Formula	Space group	Case	Functional	Remark	Result
Zn2SnSiN4	Pmn21	Ge substituting for Si, 1 in 4	MS-B86bl	doubtful: it includes the strain energy of another functional's geometry	substitution energy E_sub 2.28 eV
Tl2Sn2S3	C2/c	indium atom occupying a tin lattice site (In_Sn), 1 out of 8	HSE06	doubtful: it includes the strain energy of another functional's geometry	substitution energy E_sub 0.43 eV
B4P2AsSb	P-4m2	neutral phosphorus vacancy (V_P), 32 atoms per supercell	LDA	doubtful: the cell, or its vacuum, may be too small for this result	computed maximum bandgap in the neighbourhood of the Fermi energy 0.813 eV
Ba4P2O	Cmce	(110)-oriented surface, d_slab = 13.0 Å	HSE06	-	ionization potential (IP) 2.64 eV
MgCd3Zn2O6	R3	silver atom occupying a cadmium lattice site (Ag_Cd), 1 out of 12	BEEF-vdW	-	total spin moment ms of the cell 1 μB; max. atomic spin moment ms 0.304 μB
Cs2RbTcO4	I-42m	-	r²SCAN	-	computed bandgap energy 1.32 eV
Ga7Te10	R32	In substituting for Ga (site 1 of 3), 1 in 14	GGA-PBEsol	-	substitution energy E_sub 0.10 eV
Nb2CN	P-6m2	neutral nitrogen vacancy (V_N) (site 1 of 2), 48-atom simulation cell, with respect to the elemental phases	HSE06	doubtful: it includes the strain energy of another functional's geometry	ΔEf 3.69 eV
WMoRuCo5	Amm2	-	vdW-DF2	-	near-Fermi-level density of states (DOS, window half-width ≈ 0.4 eV) 0.909 states/eV per atom
CsZnI3	C2/m	(001)-oriented surface, d_slab = 12.3 Å	HSEsol	-	computed bandgap energy 4.40 eV
Pd2AsSe	P21/c	neutral Se interstitial, 32-atom cell	optB88-vdW	-	near-Fermi-level density of states (DOS, window half-width ≈ 0.4 eV) 0.468 states/eV per atom
Ca2LaN2	R-3m	-	r²SCAN	-	a-axis lattice constant 3.675 Å; unit cell dimension c 28.60 Å; crystal density 3.680 g cm⁻³; mean nearest-neighbor separation 2.487 Å; shortest interatomic distance d_min 2.453 Å